Computed values

CaIn2SnO6 (space group No. 146)
functional: DFT-r2SCAN
Pugh's ratio B/G: 2.42
v_l: 6.29 km s⁻¹
transverse sound velocity: 3.25 km s⁻¹
average speed of sound: 3.64 km s⁻¹
θ_D: 460 K
minimum lattice contribution to the thermal conductivity: 1.3 W/(m·K)

TlAlMo2O8 (space group No. 164)
functional: DFT-r2SCAN
Pugh's ratio B/G: 1.61
v_l: 4.24 km s⁻¹
transverse sound velocity: 2.47 km s⁻¹
average speed of sound: 2.74 km s⁻¹
θ_D: 321 K
minimum lattice contribution to the thermal conductivity: 0.79 W/(m·K)